Within GGA-PBEsol, B2 TiRu (Pm-3m) is found to have a density of states N(E) averaged over approximately E<sub>F</sub> ± 0.2 eV of 0.254 states/eV per atom and a mean carrier speed at the Fermi energy of 7.356 10⁵ m/s. SnPtCdLi (F-43m, no. 216) was studied in WC+SOC, where its density of states N(E) averaged over approximately E<sub>F</sub> ± 0.2 eV equals 0.247 states/eV per atom and its mean carrier speed at the Fermi energy equals 9.863 10⁵ m/s. Within revPBE, VTaC2 (R-3m) is found to have a density of states N(E) averaged over approximately E<sub>F</sub> ± 0.2 eV of 0.415 states/eV per atom and a mean carrier speed at the Fermi energy of 4.828 10⁵ m/s. Within GGA-PBE, PtCoFe<sub>2</sub> (Cmcm, no. 63) is found to have a density of states N(E) averaged over approximately E<sub>F</sub> ± 0.2 eV of 0.770 states/eV per atom, a spin polarization near the Fermi level of -56.22 % and a max. atomic spin moment m<sub>s</sub> of 2.722 Bohr magnetons.